Computed values

Crystal  Space group  Case  Theory  Strain energy [meV atom⁻¹]  Direction-averaged in-plane stress σ_ip (positive for tension) [GPa]
Rb2Si2Se5  C2/c  -1.2% biaxial strain in the (001) plane  PET-OMat-S (machine-learned potential)  0.498  -0.195